DFT results

With PBEsol ΔSCF on r2SCAN+rVV10 geometries, we obtain for a surface Mo atom (bonded to 10 Mo, and to Ti of the adsorbate; level with the adsorbate-free surface's top heavy atom; one of 2 alike) beside the adsorbed product of the step Ti(NMe2)3* → Ti(NMe2)2* + NMe2* (earlier: Ti(NMe2)4 dissociates at its bond to NMe2) on bare Mo(110) (coverage 0.89 per nm²) (remark: its lab check passed, but had no case like this; the product may have lower forms) a Mo 3d5/2 core-level binding energy relative to EF (calibrated against one experimental peak) of 227.49 eV and a Mo 3d5/2 BE shift from the substrate signal of -0.41 eV.